| Crystal | Space group | System | Functional | Result |
|---|---|---|---|---|
| Ruddlesden–Popper NaLaTiO<sub>4</sub> | - | no spin | r²SCAN | volume 13.2 Å³ per atom |
| tetragonal Nb<sub>3</sub>Si<sub>2</sub> | P4/mbm | - | r²SCAN | net moment 0.00 μB per atom |